DFT results

| compound | symmetry | method | remark | formation energy referenced to the Pma2 phases of La₂AuCuSe₄ and La₂AgCuSe₄ [meV per atom] |
|---|---|---|---|---|
| La₄AgAuCu₂Se₈ | No. 3 | SevenNet-0 (machine-learned potential) | doubtful: the cell and its end members may not have kept one structure | 0.717 |